Calculated properties

According to r²SCAN, Ti2Sn3C5 (P3m1) has a lowest optical phonon at the zone centre (negative if imaginary) of 72.72 cm⁻¹, a mean lattice thermal conductivity at 300 K of 59.04 W/(m K), a lattice thermal conductivity across the c axis at 300 K of 74.99 W/(m K) and a mean lattice thermal conductivity at 300 K with a single isotope of each element of 73.54 W/(m K). According to vdW-DF3-opt1, AgSbTe (#15) (remark: doubtful: it includes the strain energy of another functional's geometry) has a formation energy of 0.02 eV per atom. According to DFT-LDA, InAlPBi (#17) has a bulk modulus of 57 GPa. According to GW (G0W0 from HSE06), MgZn5Se6 (#156) has a calculated smallest direct gap of 3.077 eV.